Calculated properties

crystal & case & functional & remark & standard Gibbs energy change at 25 °C [kJ/mol] \\
\hline
aqueous conversion of [Ba(C2O4)(H2O)8] (tricapped trigonal prismatic, singlet, ligand bound by 1 carboxyl O) to [Ba(C2O4)(H2O)7] (dodecahedral, singlet, ligand bound by 1 carboxyl O) & balanced by liquid water; ligand, in any protonation state: oxalate & r2SCAN-D4/SMD//B3LYP-D4 with no outer waters & not checked against measurements & -7.8 \\
aqueous conversion of [B(H2PO4)2(OH)(H2O)] (tetrahedral, singlet, ligand bound by 2 phosphoryl O, protonated at phosphoryl O ×4) to [B(H2PO4)2(OH)] (trigonal planar, singlet, ligand bound by 2 phosphoryl O, protonated at phosphoryl O ×4) & balanced by liquid water; ligand, in any protonation state: phosphate & LC-ωPBE-D3(BJ)/SMD//B3LYP-D4 with no outer waters & not checked against measurements & 9.2 \\
aqueous conversion of [AsO(C2H3O2)2(OH)2]⁻ (trigonal bipyramidal, singlet, ligand bound by 2 carboxyl O) to [AsO2(C2H3O2)2]⁻ (tetrahedral, singlet, ligand bound by 2 carboxyl O) & balanced by liquid water; ligand, in any protonation state: acetate & r2SCAN-D4/SMD//B3LYP-D4 with no outer waters & not checked against measurements & 18.5 \\
aqueous conversion of [Y(H2PO4)2(H2O)6]⁺ (square antiprismatic, singlet, ligand bound by 2 phosphoryl O, protonated at phosphoryl O ×4) to [Y(H2PO4)2(H2O)5]⁺ (dodecahedral, singlet, ligand bound by 2 phosphoryl O and 1 phosphoryl OH, protonated at coordinated phosphoryl O and phosphoryl O ×3) & balanced by liquid water; ligand, in any protonation state: phosphate & ωB97M-V/SMD//B3LYP-D4 with no outer waters & not checked against measurements & 14.1 \\
aqueous conversion of [MoO(NO3)(OH)2(H2O)2] (distorted octahedral, doublet, ligand bound by 1 O) to [MoO(NO3)(OH)2(H2O)] (octahedral, doublet, ligand bound by 2 O) & balanced by liquid water; ligand, in any protonation state: nitrate & r2SCAN-D4/SMD//B3LYP-D4 with no outer waters & not checked against measurements & -5.1 \\
aqueous conversion of [Hg(C2H4NO2)(OH)(H2O)] (distorted seesaw, singlet, ligand bound by 1 amine N and 1 carboxyl O) to [Hg(C2H4NO2)(OH)] (T-shaped, singlet, ligand bound by 1 amine N and 1 carboxyl O) & balanced by liquid water; ligand, in any protonation state: glycinate & ωB97M-V/SMD//B3LYP-D4 with no outer waters & not checked against measurements & -3.1 \\
aqueous conversion of [Zn(C3H4N2)3(H2O)3]²⁺ (octahedral, singlet, ligand bound by 3 ring N, protonated at ring N ×3) to [Zn(C3H4N2)3(H2O)2]²⁺ (trigonal bipyramidal, singlet, ligand bound by 3 ring N, protonated at ring N ×3) & balanced by liquid water; ligand, in any protonation state: imidazole & ωB97M-V/SMD//B3LYP-D4 with no outer waters & not checked against measurements & -10.8 \\
aqueous conversion of [La(H3SiO4)(OH)(H2O)6]⁺ (square antiprismatic, singlet, ligand bound by 1 O, protonated at O ×3) to [La(H3SiO4)(OH)(H2O)5]⁺ (capped trigonal prismatic, singlet, ligand bound by 1 O, protonated at O ×3) & balanced by liquid water; ligand, in any protonation state: silicate & PBE0-D3(BJ)/SMD//B3LYP-D4 with no outer waters & not checked against measurements & 5.0 \\
aqueous conversion of [Hf(C3H2O4)2(OH)(H2O)2]⁻ (pentagonal bipyramidal, singlet, ligand bound by 4 carboxyl O) to [Hf(C3H2O4)2(OH)(H2O)]⁻ (octahedral, singlet, ligand bound by 4 carboxyl O) & balanced by liquid water; ligand, in any protonation state: malonate & r2SCAN-D4/SMD//B3LYP-D4 with no outer waters & not checked against measurements & -0.6 \\
aqueous conversion of [Ba(C2H7O7P2)(H2O)6]⁺ (dodecahedral, singlet, ligand bound by 2 phosphoryl O, protonated at alcohol O and phosphoryl O ×3) to [Ba(C2H7O7P2)(H2O)7]⁺ (capped square antiprismatic, singlet, ligand bound by 1 alcohol OH and 1 phosphoryl O, protonated at coordinated alcohol O and phosphoryl O ×3) & balanced by liquid water; ligand, in any protonation state: 1-hydroxyethane-1,1-diphosphonate & r2SCAN-D4/SMD//B3LYP-D4 with no outer waters & not checked against measurements & 20.5 \\
aqueous conversion of [Mn(C2H3O2)(H2O)5]²⁺ (octahedral, quintet, ligand bound by 1 carboxyl O) to [Mn(C2H4O2)(OH)(H2O)4]²⁺ (octahedral, quintet, ligand bound by 1 carboxyl O, protonated at carboxyl O) & balanced by liquid water; ligand, in any protonation state: acetate & ωB97M-V/SMD//B3LYP-D4 with 12 explicit outer waters and a learned potential's vibrations & not checked against measurements; unsure by about 10 kJ/mol & 14.0 \\
aqueous conversion of [Mn(C6H4O2)2(H2O)]²⁻ (trigonal bipyramidal, sextet, ligand bound by 4 phenolic O) to [Mn(C6H4O2)2(H2O)]²⁻ (square pyramidal, sextet, ligand bound by 4 phenolic O) & ligand, in any protonation state: catecholate & ωB97M-V/SMD//B3LYP-D4 with 12 explicit outer waters and a learned potential's vibrations & not checked against measurements; unsure by about 10 kJ/mol & 10.0 \\